Calculated properties

an As dangling bond (backed by one As, one Ga and one In) with O in place of the As near the interface of Al2O3 on As-terminated In0.5Ga0.5As(001), 1.3 Å into the In0.5Ga0.5As from interface 2, the lower As-terminated (001) face of In0.5Ga0.5As against Al2O3 by TASK (remark: one site in one model; shallow levels aren't counted; the defect moves or rebonds away from this site) → equilibrium trap charge state with the Fermi level at E_v of In0.5Ga0.5As -1 e, most stable defect charge when the Fermi energy is at the bottom of the In0.5Ga0.5As conduction band -2 e